Ta-Ga compound TaGa3 (No. 139), at 6 GPa | DFT (PBE) | density of states within about 0.2 eV of the Fermi level 0.183 states/eV per atom | resistivity times mean free path, ρλ (mean over directions) 41.41 10⁻¹⁶ Ω m² | resistivity times mean free path, ρλ (along c) 34.12 10⁻¹⁶ Ω m²
Ca2TiNbO6 (P4/mmm), on the lattice of Sr2TiNbO6 | DFT (LDA) | density of states within about 0.2 eV of the Fermi level 0.202 states/eV per atom
NiAs-type SnCu, +2.25% uniaxial strain along [0001] | DFT (PBE) | density of states within about 0.2 eV of the Fermi level 0.344 states/eV per atom | mean Fermi velocity 10.87 10⁵ m/s | uniaxial stress, positive in tension 2.598 GPa
Ni4GeSi3 (R3), -2.4% biaxial strain in the (0001) plane | DFT (LDA) | density of states within about 0.2 eV of the Fermi level 0.386 states/eV per atom